With rev-vdW-DF2, we obtain for RuOF(a) → RuO(a) + F(a) on the Ru(0001) surface with a preadsorbed boron density of 23.6 atoms/nm² (A = 1.02 nm²) (remark: this method missed its lab check on clean surfaces' barriers; the layer has a lower arrangement that the search missed; the surface itself rearranges; the search may have missed a lower arrangement of the layer; only an estimate, as no saddle converged) a ΔEa,app (covered − clean), with gas-phase reference states of -2.47 eV.
With RPBE//rev-vdW-DF2, we obtain for the reaction Rh(CH2CHCH2)3* + O* → Rh(CH2CHCH2)2(CH2CHCH)* + OH* on Rh(111) precovered with 10.2 O per nm² (1.57 nm² cell) (remark: the clean surface's cell may differ in width; it binds differently on the clean surface) a ΔEa,app (covered − clean), with gas-phase reference states of 2.15 eV.
Calculations on CH3OH(ads) → CH3O(ads) + H(ads) on Mo(110) at a PhEt precoverage of 1.7 nm⁻² (1.75 nm² cell, PhEt: ethylbenzene) with RPBE//rev-vdW-DF2 (remark: the search may have missed a lower arrangement of the layer; the clean surface's cell may differ in width) yield a ΔEa,app (covered − clean), with gas-phase reference states of 0.34 eV.
Calculations on the reaction Al(CH3)2Cl* → Al(CH3)2* + Cl* on Al-terminated θ-CuAl2(001) precovered with 6.8 CH3 per nm² (1.46 nm² cell) with optB88-vdW//rev-vdW-DF2 (remark: the same calculation in rev-vdW-DF2 missed its lab check on clean surfaces' barriers; the surface itself rearranges; the layer rearranges into a higher form than its reference, and a lower one may exist; the saddle is mainly another motion than the bond's breaking; it binds differently on the clean surface) yield a ΔEa,app (covered − clean), with gas-phase reference states of 1.36 eV.
Calculations on the formation of NH2* and H* from NH3* on the Ir(111) slab with EtCp preadsorbed at a surface density of 1.2 nm⁻² (A = 1.61 nm²) with r2SCAN+rVV10//rev-vdW-DF2 (remark: the same calculation in rev-vdW-DF2 missed its lab check on clean surfaces' barriers; the clean surface's cell may differ in width) yield a ΔEa,app (covered − clean), with gas-phase reference states of 0.16 eV.
Calculations on the reaction H2* → 2 H* on Si-terminated CoSi2(111) precovered with 8.1 Cl per nm² (A = 1.12 nm²) with RPBE//rev-vdW-DF2 (remark: the surface itself rearranges; the clean surface was searched harder than the layer; DFT didn't follow the whole path; the clean surface's value is doubtful) yield a ΔEa,app (covered − clean), with gas-phase reference states of 0.71 eV.
Calculations on the reaction Ni(acac)2* → Ni(acac)* + acac* on Ni/Si-terminated NiSi(111) precovered with 1.3 acac per nm² (1.54 nm² cell, acac: acetylacetonate) with r2SCAN+rVV10//rev-vdW-DF2 (remark: the same calculation in rev-vdW-DF2 missed its lab check on clean surfaces' barriers; the saddle has no imaginary mode on a rigid slab; it binds differently on the clean surface; DFT didn't follow the whole path; the clean surface's value is doubtful) yield a ΔEa,app (covered − clean), with gas-phase reference states of 1.38 eV.
With optB88-vdW//rev-vdW-DF2, we obtain for the reaction MoH2Cp2* → MoHCp2* + H* on Si-terminated tetragonal MoSi2(112) precovered with 15.7 Si per nm² (A = 1.65 nm²) (remark: the same calculation in rev-vdW-DF2 missed its lab check on clean surfaces' barriers; the barrier may be far too high, as the path may not begin at the reactant's lowest pose; the search may have missed a lower arrangement of the layer; the layer is metastable; the clean surface was searched harder than the layer; the clean surface's value is doubtful) a ΔEa,app (covered − clean), with gas-phase reference states of 0.28 eV.